DFT results

Calculations on intermetallic HfPd₃Zn₂ (space group P4/mmm) (on the lattice of NbPd3Zn2) with r2SCAN+D3(BJ) yield a calculated band gap of 0.0 eV.

With PBEsol+DMFT, we obtain for intermetallic La₂NiZn (space group Amm2) a largest lasting moment of a d shell in the paramagnet of 0.044 μB, a largest instantaneous moment of a d shell of 1.010 μB and a mass enhancement of the quasiparticles of 1.057.

Calculations on intermetallic IrNi₄Zn₅ (space group P4/mmm) with GGA-PBEsol yield a bulk modulus of 183 GPa.

With r²SCAN, we obtain for potassium thallium oxide (KTlO₂) (space group P6₃/mmc) (on the lattice of KInO2) (remark: without LO-TO splitting) a top optical phonon of 493 cm-1.

With GGA-PBEsol, we obtain for ZnCdC₂N₄ (space group R3̄m) (1 + 1 superlattice) a bulk modulus of 108 GPa.

Calculations on Mo4S7Se (space group Cm) with PET-MAD-S 1.6+D3(BJ) (machine-learned potential) yield a shear modulus (Hill average) of 38.54 GPa, a Young's modulus (Hill average) of 92.74 GPa and a Poisson's ratio (Hill average) of 0.203.

Calculations on Te₂SeSO₈ (space group Cm) (+3% biaxial strain in the (010) plane, other dimensions held) with revTPSS yield a calculated band gap of 3.1 eV.

Calculations on CdNbPd2 (space group P4/mmm) with WC yield a density of states within about 0.2 eV of the Fermi level of 0.505 states/eV per atom and a mean Fermi velocity of 5.257 10⁵ m/s.

Calculations on Hf2Cl4IBr3 (space group P1) with r2SCAN+D3(BJ) yield a volume of 32 Å³/atom.

Calculations on ZrTiPd₂Cu₂In₂ (space group P4̄m2) with GGA-PBEsol yield an elastic constant C33 of 166.7 GPa, an elastic constant C44 of 74.16 GPa, a Poisson's ratio (Hill average) of 0.375, a longitudinal speed of sound in a polycrystal of 4.689 km/s, a transverse speed of sound in a polycrystal of 2.097 km/s and an elastic Debye temperature of 278.9 K.

Calculations on Ag3Pt5 (space group Amm2) with GGA-PBEsol yield a bulk modulus of 210 GPa.

Calculations on intermetallic Ti₂CuAl₃ (space group Pm) with GGA-PBEsol (remark: doubtful: it relaxed to a cell whose proportions differ from the given one's by over 8%) yield a bulk modulus of 117 GPa.